DFT results

rev-vdW-DF2 with spin-orbit coupling gives the MoSSe/MoSSe bilayer (AbA BcB, bottom layer Se-Mo-S, top layer S-Mo-Se, both read upward) (at +4% biaxial strain, sites lettered from the bottom, anions in capitals) (remark: not checked against measurements) an energy splitting of the two highest occupied bands at K of 89 meV and a V_top − V_bottom (mean electrostatic potential at each layer's atoms) of -84.1 mV.
rev-vdW-DF2 with spin-orbit coupling gives the WSSe/WSSe bilayer (AbA BcB, bottom layer Se-W-S, top layer S-W-Se, both read upward) (at +2% biaxial strain, sites lettered from the bottom, anions in capitals) (remark: not checked against measurements) an energy splitting of the two highest occupied bands at K of 84 meV and a V_top − V_bottom (mean electrostatic potential at each layer's atoms) of -77.8 mV.